Calculated properties

BaTiF6, (11-20) film, about 7 Å thick, with H for the outermost F by DFT-r2SCAN → E_vac − E_VBM 6.92 eV